First-principles data

Hf2Si [I4/mcm] | r2SCAN+D3(BJ)-ATM | electronic DOS in a window of about ±0.4 eV centered on the Fermi energy: 0.390 states/eV per atom